Computed values

MACE-MPA-0 (machine-learned potential) gives Bi substituting for Te in PbSnSTe (space group R3m) (1 in 7) a substitution energy of 1.18 eV.
DFT-PBEsol gives a substitutional chlorine impurity at the oxygen site (next to 3 Mg and 3 Zn) in ordered Mg₀.₅Zn₀.₅O (space group C2/m) (site fraction 1/16) a substitution energy of 4.84 eV.
DFT-PBEsol gives Ga substituting for Ge in rhombohedral CsGeBr3 (space group R3m) (1 in 7) a substitution energy of -0.02 eV.
MACE-MPA-0 (machine-learned potential) gives Se substituting for Te (site 1 of 3) in WMoSTe3 (space group P3m1) (1 in 12) (remark: doubtful: it includes the strain energy of another functional's geometry) a substitution energy of -0.63 eV.